{"compound": "monoclinic Ti2AlNi4Li5O12 (101)", "space_group": "C2", "method": "r²SCAN", "ionisation energy [eV]": 4.93}
{"compound": "columbite-type nickel(II) metavanadate (010)", "space_group": "Pbcn", "method": "r2SCAN+U", "ionisation energy [eV]": 8.03}